DFT results

* AgCuCo₂ (#25): optB86b-vdW (remark: doubtful: it includes the strain energy of another functional's geometry) enthalpy of mixing ΔH_mix from the P-6m2 end members CoAg and CoCu 29.45 meV per atom